Computed values

HSE06 run on monoclinic hafnium dioxide (P2₁/c, monoclinic), Lu–Y complex (Lu_Hf–Y_Hf), in its lowest form at each charge (remark: the pair may not be bound; not checked against measurements) finished: lowest eigenvalue of the elastic dipole tensor in charge state -2, with the Fermi level at the VBM (positive for lattice expansion) = 12.4 eV, middle eigenvalue of the elastic dipole tensor, charge state -2, EF at the valence band maximum (positive for lattice expansion) = 16.8 eV, highest principal component of the elastic dipole tensor, P_max (charge state -2, Fermi level at the valence band maximum, positive for expansion of the host) = 23.2 eV
r²SCAN run on HfZrO4 (Pc), Y on Zr's site next to a vacancy of O, an ordered alloy, in its lowest form at each charge (remark: not checked against measurements) finished: lowest eigenvalue of the elastic dipole tensor in charge state +1, with the Fermi level at the VBM (positive for lattice expansion) = 3.0 eV, middle eigenvalue of the elastic dipole tensor, charge state +1, EF at the valence band maximum (positive for lattice expansion) = 6.1 eV, highest principal component of the elastic dipole tensor, P_max (charge state +1, Fermi level at the valence band maximum, positive for expansion of the host) = 9.2 eV